Computed values

## gas-phase dissociative ionization e⁻ + RuCpEt → RuCp + C2H5⁺ + 2 e⁻
r2SCAN-D4//ωB97X-D3(BJ) results
remark: not checked against measurements
thermodynamic threshold (T = 0 K): 11.36 eV

## the gas-phase dissociative electron attachment e⁻ + SnCl(OH) → Sn(OH) + Cl⁻
PBE0-D3(BJ)//ωB97X-D3(BJ) results
remark: not checked against measurements
thermodynamic threshold (T = 0 K): 0.62 eV

## the gas-phase dissociative electron attachment e⁻ + CoF4 → CoF3 + F⁻
PBE0-D3(BJ)//ωB97X-D3(BJ) results
remark: not checked against measurements
thermodynamic threshold (T = 0 K): -1.51 eV

## gas-phase dissociative ionization e⁻ + Hf(OMe)4(NCMe) → Hf(OMe)4⁺ + MeCN + 2 e⁻, NCMe: acetonitrile
B2GP-PLYP-D3(BJ)//ωB97X-D3(BJ) results
remark: not checked against measurements
thermodynamic threshold (T = 0 K): 9.50 eV